Simulation summary

compound & system & theory & remark & ΔBE(Hf 4f7/2) relative to Hf bonded to 3 N and 5 C in HfCp(NMe2)3(g) [eV] \\
\hline
hydroxylated monoclinic HfO$_{2}$(-111) surface (2.3 terminal OH/nm², 2.3 bridging OH/nm²) & Hf atom (in C6H18HfN3; bonded to 3 N, and to 2 O of the surface) of the adsorbed product of the step O-H* + HfCp(NMe2)3 → O-Hf(NMe2)3* + CpH, surface concentration Γ = 0.76 nm⁻² & HSE06 ΔSCF on r2SCAN+rVV10 geometries & not checked against measurements; the product may have lower forms; less sure for a transition metal in a compound & 0.21 \\